First-principles data

PBEsol on r²SCAN+rVV10 geometries run on CdSnO3 crystallized in a perovskite lattice, Pnma phase, no external stress, a ≤ b ≤ c in pseudocubic notation (remark: this method missed its lab check) finished: optical dielectric constant along the a axis = 5.24, b-axis optical permittivity = 5.24, high-frequency dielectric constant along c = 5.21
PBEsol run on rutile TiO2 with 2 Lu for Ti and 1 O vacancy in 16 formula units, lowest arrangement found, stress-free, space group P1, the ideal rutile cell's axes a ≤ b (remark: the same calculation in PBEsol on the r2SCAN+rVV10 structure missed its lab check; the rutile cell can't hold a distortion that may lower it) finished: optical dielectric constant along the a axis = 6.20, b-axis optical permittivity = 6.17, high-frequency dielectric constant along c = 7.17
PBEsol on r²SCAN+rVV10 geometries run on RP-type layered perovskite Sr4Ti3O10, (001) film at +2% biaxial strain, space group Aea2, the ideal Ruddlesden-Popper cell's axes a ≤ b (remark: this method missed its lab check) finished: optical dielectric constant along the a axis = 5.40, b-axis optical permittivity = 5.40, high-frequency dielectric constant along c = 5.45
PBEsol run on perovskite-type SrTiO3/SrZrO3 superlattice with (111) interfaces, (m, n) = (1, 3) cation planes, stress σ = 0, SG P21/c, pc axes a ≤ b ≤ c (remark: the same calculation in PBEsol on the r2SCAN+rVV10 structure missed its lab check) finished: optical dielectric constant along the a axis = 5.01, b-axis optical permittivity = 5.01, high-frequency dielectric constant along c = 5.01
PBEsol run on rutile TiO2 with 2 Ga for Ti and 1 O vacancy in 12 formula units, lowest arrangement found, stress-free, space group Pmm2, the ideal rutile cell's axes a ≤ b (remark: the same calculation in PBEsol on the r2SCAN+rVV10 structure missed its lab check; its symmetry isn't settled) finished: optical dielectric constant along the a axis = 6.29, b-axis optical permittivity = 6.29, high-frequency dielectric constant along c = 7.57
LDA run on TiO2 (anatase, 16 f.u.) with 1 of the Ti sites occupied by Ba and 1 of the O sites vacant, zero-stress geometry in Pm, lowest-energy atomic arrangement found, directions of the perfect anatase cell, taking a ≤ b (remark: the same calculation in PBEsol on the r2SCAN+rVV10 structure missed its lab check; the anatase cell is partly reconstructed) finished: optical dielectric constant along the a axis = 6.61, b-axis optical permittivity = 6.32, high-frequency dielectric constant along c = 5.96
PBEsol run on KTaO3 crystallized in a perovskite lattice, (001) film, -2% epitaxial strain, P4mm structure, pseudocubic cell with a ≤ b (remark: the same calculation in PBEsol on the r2SCAN+rVV10 structure missed its lab check) finished: optical dielectric constant along the a axis = 5.28, b-axis optical permittivity = 5.28, high-frequency dielectric constant along c = 4.86
PBEsol on r²SCAN+rVV10 geometries run on rock-salt MgO with 1 Be for Mg in 16 formula units, (001) film at 0% biaxial strain, space group R3m, pseudocubic axes a ≤ b (remark: this method missed its lab check) finished: optical dielectric constant along the a axis = 3.18, b-axis optical permittivity = 3.18, high-frequency dielectric constant along c = 3.18
PBEsol run on Ruddlesden-Popper Ca2HfO4, (001) film at -2% biaxial strain, space group Pbca, the ideal Ruddlesden-Popper cell's axes a ≤ b (remark: the same calculation in PBEsol on the r2SCAN+rVV10 structure missed its lab check) finished: optical dielectric constant along the a axis = 4.08, b-axis optical permittivity = 4.08, high-frequency dielectric constant along c = 4.02
PBEsol run on rutile cell of 16 TiO2 formula units with 1 Ti replaced with Be and 2 H inserted interstitially, stress-free P1 cell, most stable atomic arrangement found, axes from the ideal rutile unit cell (a ≤ b) (remark: the same calculation in PBEsol on the r2SCAN+rVV10 structure missed its lab check; the rutile cell is partly reconstructed; the rutile cell can't hold a distortion that may lower it) finished: optical dielectric constant along the a axis = 6.60, b-axis optical permittivity = 6.67, high-frequency dielectric constant along c = 7.80
PBEsol on r²SCAN+rVV10 geometries run on TiO2 (anatase, 8 f.u.) with Ca on 1 of the Ti sites and F on 2 of the O sites, energetically most favorable arrangement found, stress-free (P-42m), referred to the ideal anatase cell with a ≤ b (remark: this method missed its lab check) finished: optical dielectric constant along the a axis = 5.59, b-axis optical permittivity = 5.59, high-frequency dielectric constant along c = 5.26
PBEsol run on anatase TiO2 with 3 Ga for Ti and 1 interstitial Ga in 16 formula units, lowest arrangement found, stress-free, space group P1, the ideal anatase cell's axes a ≤ b (remark: the same calculation in PBEsol on the r2SCAN+rVV10 structure missed its lab check) finished: optical dielectric constant along the a axis = 6.07, b-axis optical permittivity = 6.10, high-frequency dielectric constant along c = 5.71
PBEsol run on RP-type layered perovskite Ba2TiO4, stress-free, space group Cmcm, the ideal Ruddlesden-Popper cell's axes a ≤ b (remark: the same calculation in PBEsol on the r2SCAN+rVV10 structure missed its lab check; functionals give different space groups) finished: optical dielectric constant along the a axis = 5.27, b-axis optical permittivity = 5.27, high-frequency dielectric constant along c = 5.03
PBEsol run on rutile-structured TiO2 with Ti-site Te substitution (2 in 8 f.u.), one quasirandom arrangement, vanishing stress tensor, sp. gr. Cm, ideal rutile crystal axes labeled so that a ≤ b (remark: the same calculation in PBEsol on the r2SCAN+rVV10 structure missed its lab check) finished: optical dielectric constant along the a axis = 7.56, b-axis optical permittivity = 7.56, high-frequency dielectric constant along c = 9.46
LDA run on SrTiO3 perovskite (1 Zn_Ti + 1 O vacancy per 8 f.u.), min-energy config. found, stress = 0, SG Pm, axes apc ≤ bpc ≤ cpc (remark: the same calculation in PBEsol on the r2SCAN+rVV10 structure missed its lab check) finished: optical dielectric constant along the a axis = 5.77, b-axis optical permittivity = 5.85, high-frequency dielectric constant along c = 5.89
PBEsol on r²SCAN+rVV10 geometries run on Ruddlesden-Popper Sr4Ti3O10, (001) film clamped to the lattice of SrMoO3, space group Aea2, the ideal Ruddlesden-Popper cell's axes a ≤ b (remark: this method missed its lab check; its symmetry isn't settled) finished: optical dielectric constant along the a axis = 5.46, b-axis optical permittivity = 5.46, high-frequency dielectric constant along c = 5.47